Calculated properties

r2SCAN predicts that Nb3WCrSiB2 (space group #42) has a mean atomic volume of 13 A^3/atom.